harmonic transition-state theory on rev-vdW-DF2 run on the reaction Al(C2H5)(acac)* → Al(acac)* + C2H5* on Al-terminated NiAl(100), acac: acetylacetonate (remark: this method missed its lab check on barriers; the barrier may be far too high, as the top wasn't joined to the reactant; no saddle, as the path falls straight to the products) finished: log10(k_f/s⁻¹) at 200 °C = 1.8, log10(k_f/s⁻¹) at 300 °C = 3.7, log10(k_f/s⁻¹) at 400 °C = 5.1, common logarithm of the rate constant of the back reaction in s⁻¹ per site, at 300 °C and unit coverages = 7.0
harmonic transition-state theory on rev-vdW-DF2 run on reaction Ni(dmap)2* → Ni(dmap)* + dmap* on Ni/Si-terminated NiSi(111), dmap: 1-dimethylamino-2-propoxide (remark: this method missed its lab check on barriers) finished: log10(k_f/s⁻¹) at 200 °C = 9.6, log10(k_f/s⁻¹) at 300 °C = 10.1, log10(k_f/s⁻¹) at 400 °C = 10.5, common logarithm of the rate constant of the back reaction in s⁻¹ per site, at 300 °C and unit coverages = 1.7